* lanthanum dititanate pyrochlore, -1.5% axial strain in the [110] direction: PET-OMAD-S (machine-learned potential) total energy per atom referenced to zero strain 1.731 meV/atom, uniaxial stress σ (positive in tension) -2.963 GPa
* HfV$_{3}$Si$_{4}$ [Pm, no. 6]: PBE cell volume per atom 14.4 Å^3/atom
* SrHf$_{3}$O$_{6}$ [R32, no. 155]: PBE (remark: doubtful: it includes the strain energy of another functional's geometry) ΔE$_{f}$ -2.90 eV/atom
* Sc$_{2}$YGaN$_{4}$ [Pmmm, no. 47]: PET-OMat-S (machine-learned potential) ΔE$_{f}$ -1.37 eV/atom